compound; symmetry; case; theory; remark; result
Mg2Ti5N8; C2/m; interstitial Cu; r²SCAN; may include the filling of a band; E_bind (single Cu interstitial) -0.16 eV
tetragonal Mg38HgS39; P4; copper interstitial; r²SCAN; -; "E_bind (single Cu interstitial) 0.28 eV; ΔV_rel(Cu_i) -10.1 Å^3; Δμ_tot of the cell upon incorporation of a single Cu atom 1 μB"
rhombohedral Na8Bi3Nb4SbO24; R3; copper interstitial; r²SCAN; -; "E_bind (single Cu interstitial) 0.50 eV; ΔV_rel(Cu_i) 17.8 Å^3; Δμ_tot of the cell upon incorporation of a single Cu atom 1 μB"
Hg5In2Te8; I-4m2; interstitial Cu; r²SCAN+rVV10; may include the filling of a band; E_bind (single Cu interstitial) -0.69 eV
cubic Mg2Sn3Se8; P2_13; copper interstitial; r²SCAN+rVV10; may include the filling of a band; E_bind (single Cu interstitial) 0.18 eV
tetragonal Li3Zn4NbS8; P-4; copper interstitial; r²SCAN; -; "E_bind (single Cu interstitial) -0.51 eV; ΔV_rel(Cu_i) 9.6 Å^3; Δμ_tot of the cell upon incorporation of a single Cu atom 1 μB"
tetragonal Mg2HfSn2Se8; P4_3; copper interstitial; r²SCAN+rVV10; may include the filling of a band; E_bind (single Cu interstitial) 0.11 eV